Computed values

- Si(100)-(2×1), with one H on each dimer atom, reaction Si-H* + MoOCl4 → Si-MoOCl3* + HCl (ligand exchange on a hydrogen-ended surface), 1.18 nm² cell: r²SCAN+rVV10 (remark: a more strongly bound state lies off this path) zero-point energy correction to the activation energy from the adsorbed state -0.07 eV, zero-point energy correction to the adsorption energy before reaction 0.00 eV